crystal	case	method	remark	quadrupole coupling constant C_Q of ¹¹⁵In [MHz]
a-InGaZnO4 cooled at a rate of 270 × 10¹² K/s	In atom (bonded to 5 O at 2.04 to 2.22 Å), defect-free, melt-quenched sample 1	HSE06 on r2SCAN geometries	such values missed their lab check, which had only other elements; a learned potential made the glass	-225